Within r2SCAN, triclinic NiPdCu3 (#2) is found to have a states at the Fermi level of 0.48 per eV per atom.
tetragonal Sc2RhAu (#123) was studied in r2SCAN, where its states at the Fermi level equals 0.58 per eV per atom.
orthorhombic Y4BiSe2 (#63) was studied in r²SCAN+rVV10, where its states at the Fermi level equals 0.45 per eV per atom.
tetragonal Sc2MgPt (#123) was studied in r2SCAN, where its states at the Fermi level equals 0.54 per eV per atom.
Rh2GeSb (Pmn21) was studied in r2SCAN, where its states at the Fermi level equals 0.15 per eV per atom.
orthorhombic Ba2NiUS5 (#36) was studied in r²SCAN+rVV10, where its states at the Fermi level equals 0.26 per eV per atom.
orthorhombic YFe5B2 (#71) was studied in r2SCAN, where its states at the Fermi level equals 0.37 per eV per atom.
trigonal Bi2InO6 (#150) was studied in r2SCAN, where its states at the Fermi level equals 0.20 per eV per atom.
monoclinic Mg5Pd2Ga5 (#12) was studied in r2SCAN, where its states at the Fermi level equals 0.27 per eV per atom.
Within r2SCAN, BaIrGa3 (P-1) is found to have a states at the Fermi level of 0.21 per eV per atom.
Tl2Mo9S11 (R-3) was studied in r2SCAN, where its states at the Fermi level equals 0.38 per eV per atom.
Within r2SCAN, hexagonal SrAuAs (#194) is found to have a states at the Fermi level of 0.033 per eV per atom.
Within r2SCAN, Ca3LaAu2 (Pmc21) is found to have a states at the Fermi level of 0.63 per eV per atom.
tetragonal Ca2FeAuN (#123) was studied in r2SCAN, where its states at the Fermi level equals 0.78 per eV per atom.
Within r2SCAN, Ca2MgSn5 (Pbam) is found to have a states at the Fermi level of 0.42 per eV per atom.
Within r2SCAN, orthorhombic LaAu (#62) is found to have a states at the Fermi level of 0.72 per eV per atom.
La12Pd5Sn (Immm) was studied in r2SCAN, where its states at the Fermi level equals 0.95 per eV per atom.
Fe3Co (I4/mmm) was studied in r2SCAN, where its states at the Fermi level equals 0.35 per eV per atom.
Within r2SCAN, LaCo2Cu (Pmmn) is found to have a states at the Fermi level of 0.48 per eV per atom.
Within r2SCAN, orthorhombic Mg5TiIr6 (#71) is found to have a states at the Fermi level of 0.34 per eV per atom.
Within r2SCAN, monoclinic Sr3TaO6 (#12) is found to have a states at the Fermi level of 0.41 per eV per atom.
Within r²SCAN+rVV10, Y4PI5 (C2/m) is found to have a states at the Fermi level of 0.28 per eV per atom.
NpRhIr2B2 (Cmmm) was studied in r2SCAN, where its states at the Fermi level equals 0.41 per eV per atom.
tetragonal BaPuTi2O6 (#123) was studied in r²SCAN+U, where its states at the Fermi level equals 0.34 per eV per atom.